LaRu2Si2 (I4/mmm) / LDA / mean density of states in a window of roughly ±0.4 eV centred on EF 0.483 states/eV per atom
Al₆MoTi (P4/mmm, No. 123), Sc-on-Ti substitution (Sc_Ti), -1.2% biaxial strain in the (001) plane, 1/4 doping / PBEsol / mean density of states in a window of roughly ±0.4 eV centred on EF 0.339 states/eV per atom
C₃NNb₂Ta₂ (Cmm2, No. 35) / PBE / mean density of states in a window of roughly ±0.4 eV centred on EF 0.653 states/eV per atom / enthalpy of mixing ΔH_mix from the Pmm2 end members TaNbN₂ and TaNbC₂ -16.79 meV/atom
Hf₃Si₂ (P4/mbm, No. 127) / TPSS / mean density of states in a window of roughly ±0.4 eV centred on EF 0.660 states/eV per atom
Ge₃La₂Ni₂Pd₂Zn₃ (P-3m1, No. 164) / r2SCAN / mean density of states in a window of roughly ±0.4 eV centred on EF 0.466 states/eV per atom
SnGeCSi5 (Cm) / LDA / mean density of states in a window of roughly ±0.4 eV centred on EF 0.157 states/eV per atom
N₃NbTa₅ (Cm, No. 8), neutral antisite Nb on the Ta sublattice (Nb_Ta) (site 3 of 3), 27-atom simulation cell / PBE / mean density of states in a window of roughly ±0.4 eV centred on EF 0.381 states/eV per atom
Al₄NiPt₃ (R3, No. 146), Zn-on-Ni substitution (Zn_Ni), 1 out of 4 / r2SCAN / mean density of states in a window of roughly ±0.4 eV centred on EF 0.139 states/eV per atom